Calculated properties

Task: estimate the DFT (r2SCAN) result for Ti5MoN6 (I4/mmm, No. 139).
Answer: electronic DOS in a window of about ±0.4 eV centered on the Fermi energy 0.728 states/eV per atom and MoN–TiN mixing energy (Pm-3m endmembers as reference) -16.56 meV per atom

Task: estimate the HISS result for the (11-20) surface of NiAuIn2 (P-3m1) (4.2 Å film) (remark: doubtful: it includes the strain energy of another functional's geometry).
Answer: E_surf 1.00 J/m2

Task: estimate the hybrid DFT (HSE06) result for Au_Hg in ThHg3 (P6_3/mmc, No. 194) (1/18 substitution).
Answer: electronic DOS in a window of about ±0.4 eV centered on the Fermi energy 0.457 states/eV per atom

Q: What does hybrid DFT (HSE06) give for a (110) slab of ordered Ta2W0.5Mo0.5 (~9 Å thick, outermost W replaced by Cr)?
A: The magnetic moment per atom is 0.10 μB/atom.

Task: estimate the r2SCAN+SOC result for the Y6BiSe5 (010) surface (C2/m, No. 12) (film thickness 18.4 Å).
Answer: theoretical electronic band gap 0.00 eV

Task: estimate the hybrid DFT (HSE06) result for ordered BaSe0.2S0.6Te0.2 (Cm, No. 8).
Answer: formation enthalpy -2.22 eV atom⁻¹

Q: What does DFT (r2SCAN) give for the KScTi2O6 (001) surface (C2/c, No. 15) (film thickness 5.9 Å)?
A: The IP is 6.08 eV.

Q: What does BEEF-vdW give for the (110) surface of In2NAs (Pmc21) (16.9 Å film)?
A: The CBM depth below vacuum is 4.88 eV.

Task: estimate the DFT (r2SCAN) result for the dititanium nitride (10-11) surface (P-31m, No. 162) (film thickness 9.7 Å).
Answer: E_surf 2.41 J/m2

Q: What does hybrid DFT (HSE06) give for Ir4As4TeSe3 (R3)?
A: The formation enthalpy is -0.70 eV atom⁻¹.

Task: estimate the DFT (PBEsol) result for ordered CdS0.5Se0.125Te0.375 (P1, No. 1).
Answer: cell parameter a 4.318 angstrom, lattice parameter b 8.280 angstrom and length of lattice vector c 13.41 angstrom

Q: What does DFT (PBEsol) give for the ordered Zr0.5Ti0.5PtSi (11-20) surface (R3m, No. 160) (film thickness 6.3 Å)?
A: The E_surf is 2.21 J/m2.

Task: estimate the optPBE-vdW result for LuCuC (P4_2/mmc, No. 131).
Answer: theoretical electronic band gap 0.00 eV

Task: estimate the DFT (r2SCAN) result for the (001) surface of Nb5Se4 (I4/m) (3.4 Å film).
Answer: E_surf 1.31 J/m2

Q: What does hybrid DFT (HSE06) give for a (100) slab of V3Ga2 (approximately 10 Å thick)?
A: The work function is 4.37 eV.

Task: estimate the DFT (PBEsol) result for the (11-20) surface of CsTbS2 (R-3m) (8.1 Å film) (remark: doubtful: the gap is so narrow that the bands may be crossed or inverted).
Answer: theoretical electronic band gap 0.10 eV

Q: What does r2SCAN+SOC give for Pd2Bi (P-62m) (remark: doubtful: it includes the strain energy of another functional's geometry)?
A: The formation enthalpy is -0.13 eV atom⁻¹.

Task: estimate the TPSS result for a neutral N interstitial in Ti2VMo5N4 (Pmm2) (24-atom cell, from the pure elements) (remark: doubtful: it includes the strain energy of another functional's geometry).
Answer: formation enthalpy -2.68 eV

Q: What does hybrid DFT (HSE06) give for Mg4CdHg5Te10 (C2)?
A: The theoretical electronic band gap is 1.20 eV.

Q: What does DFT (r2SCAN) give for Hg_Ga (next to 8 Ga and 4 La) in LaScGa6 (P4/mmm, No. 123) (1/24 substitution)?
A: The energy of substitution is 0.25 eV.

Q: What does DFT (r2SCAN) give for Cu substituting for Ir (site 3 of 3) in Ca2Ir4NiP3 (P-4m2) (1 in 12)?
A: The electronic DOS in a window of about ±0.4 eV centered on the Fermi energy is 0.481 states/eV per atom.

Q: What does DFT (PBEsol) give for Al_Ni in UNi4Zn (F-43m, No. 216) (1/16 substitution)?
A: The energy of substitution is 0.07 eV.

Q: What does v2-sregTM give for VRh5 (Cmmm, No. 65)?
A: The electronic DOS in a window of about ±0.2 eV centered on the Fermi energy is 0.778 states/eV per atom.

Task: estimate the PET-MAD-S 1.6 (machine-learned potential) result for FrRbK2BrCl3 (Pm, No. 6).
Answer: volume per atom 37.5 Å^3/atom

Task: estimate the PBEsol+DMFT result for the MnHgSe2 (11-20) surface (R-3m, No. 166) (film thickness 10.0 Å).
Answer: theoretical electronic band gap 0.00 eV

Q: What does vdW-DF2 give for neutral Vac_Co in MgZrCo4 (F-43m, No. 216) (periodic cell with 24 atoms)?
A: The electronic DOS in a window of about ±0.4 eV centered on the Fermi energy is 1.188 states/eV per atom, the degree of spin polarisation around EF is -38.42 % and the largest on-site spin moment is 0.941 μ_B.

Q: What does HSE03 give for the Ti2WRh (110) surface (P4/mmm, No. 123) (film thickness 8.7 Å)?
A: The work function is 4.45 eV.

Q: What does DFT (r2SCAN) give for the Cu2Ru3O8 (100) surface (C2/m, No. 12) (film thickness 9.4 Å)?
A: The electronic DOS in a window of about ±0.2 eV centered on the Fermi energy is 0.347 states/eV per atom, the degree of spin polarisation around EF is -69.04 % and the largest on-site spin moment is 1.191 μ_B.

Task: estimate the EAM (force field) result for CoCu7Pd (Imm2, No. 44).
Answer: volume per atom 12.1 Å^3/atom

Task: estimate the evGW0@r2SCAN result for ordered In0.25Al0.75N (P2_1, No. 4).
Answer: theoretical widest gap in the density of states around EF 4.166 eV and theoretical ε(lowest unoccupied) − ε(highest occupied) 4.166 eV

Q: What does BLYP give for a (001) film of RbTiSe2 (about 8 Å thick (on the ordered crystal's own axes), with Te for the outermost Se)?
A: The IP is 4.04 eV.

Q: What does DFT (r2SCAN) give for a neutral Al vacancy (next to 12 Al, 1 Ca and 1 Rh) in CaRhAl11 (P-1) (26-atom cell)?
A: The electronic DOS in a window of about ±0.4 eV centered on the Fermi energy is 0.352 states/eV per atom.